crystal  space group  case  method  remark  formation enthalpy [eV]
MnP-type palladium monosilicide  -  neutral vacant palladium site, in the silicon-rich limit, using a cell of 32 atoms  LAK  doubtful: it includes the strain energy of another functional's geometry  1.02
SnZrS3Se  P3m1  neutral vacant sulfur site (site 2 of 3), 24-atom host supercell, chemical potentials taken from the elemental phases  DFT (LDA)  doubtful: it includes the strain energy of another functional's geometry  4.02
MoWN2  P63/mmc  neutral vacant nitrogen site, 32-atom host supercell, chemical potentials taken from the elemental phases  DFT (r2SCAN)  -  1.71
wurtzite zinc selenide  P63mc  neutral interstitial lithium atom, in the selenium-rich limit, using a cell of 36 atoms  PET-OMat-S (machine-learned potential)  -  -0.20
VMoS3Te  P3m1  neutral tellurium-on-sulfur antisite (site 3 of 3), 24-atom host supercell, chemical potentials taken from the elemental phases  PBE+D3(BJ)  -  0.97
MgZn2O3  I-4m2  neutral Mg-on-Zn antisite, under -2.4% of biaxial strain in the (001) plane, 30-atom cell, from the pure elements  SevenNet-l3i5 (machine-learned potential)  -  -2.35
Ti2VPt  Fm-3m  neutral V vacancy, 32-atom cell, from the pure elements  DFT-PBEsol  -  0.58
GeSn3O8  P2/m  neutral tin-on-germanium antisite, 48-atom host supercell, chemical potentials taken from the elemental phases  DFT-PBE  doubtful: it includes the strain energy of another functional's geometry  -0.14
Sn2TiHfS8  C2/m  neutral hafnium-on-tin antisite, 24-atom host supercell, chemical potentials taken from the elemental phases  PW91  doubtful: it includes the strain energy of another functional's geometry  -3.79
Mo2S3Te  P3m1  neutral molybdenum-on-tellurium antisite, 24-atom host supercell, chemical potentials taken from the elemental phases  MACE-MPA-0 (machine-learned potential)  doubtful: it includes the strain energy of another functional's geometry  2.50
GaAlN2  P3m1  neutral Ga vacancy (site 3 of 3), 48-atom cell, from the pure elements  MACE-MPA-0 (machine-learned potential)  -  6.33
rutile hafnium oxide  P42/mnm  neutral vacant hafnium site, in the oxygen-rich limit, using a cell of 24 atoms  DFT (r2SCAN)  -  7.09
GaBP2  R3m  neutral interstitial copper atom, +1% biaxial strain in the (0001) plane (cubic {111}), 28-atom supercell, referenced to the pure elements  DFT (LDA)  doubtful: it includes the strain energy of another functional's geometry  2.22
Rh3Si2  P-3m1  neutral interstitial oxygen atom, in the silicon-rich limit, using a cell of 30 atoms  MACE-MPA-0 (machine-learned potential)  -  1.30
CdYCsSe3  Cmcm  neutral vacant cadmium site, 36-atom host supercell, chemical potentials taken from the elemental phases  PW91  doubtful: it includes the strain energy of another functional's geometry  2.85
Na6SbBi  P-6m2  neutral interstitial lithium atom, 24-atom host supercell, chemical potentials taken from the elemental phases  DFT-PBE  -  0.30
Y2InN3  I4/mmm  neutral Y-on-In antisite, 30-atom cell, from the pure elements  DFT-PBEsol  -  -4.10
wurtzite GaAs  P63mc  neutral As vacancy, 36-atom cell, As-rich  DFT-PBEsol  -  3.06
SnHfSe2Te2  Pm  neutral vacant selenium site (next to 1 Hf and 2 Sn), 24-atom host supercell, chemical potentials taken from the elemental phases  r2SCAN+D3(BJ)  -  1.77
Hf4CN3  Pm-3m  neutral vacant hafnium site (next to 2 C and 4 N), 32-atom host supercell, chemical potentials taken from the elemental phases  PET-OMat-S (machine-learned potential)  -  3.55
Pt3S2Se4  C2/m  neutral selenium-on-sulfur antisite, 27-atom host supercell, chemical potentials taken from the elemental phases  PET-OMAD-S (machine-learned potential)  doubtful: it includes the strain energy of another functional's geometry  0.01
AlNiY  P-62m  neutral nickel-on-aluminum antisite, 27-atom host supercell, chemical potentials taken from the elemental phases  DFT (r2SCAN)  doubtful: it includes the strain energy of another functional's geometry  0.91
wurtzite cadmium telluride  -  neutral vacant cadmium site, in the tellurium-rich limit, using a cell of 36 atoms  PBE+D3(BJ)  doubtful: it includes the strain energy of another functional's geometry  1.63
Al2O3  R3m  neutral O vacancy (site 1 of 3), 35-atom cell, O-rich  DFT-PBEsol  -  5.65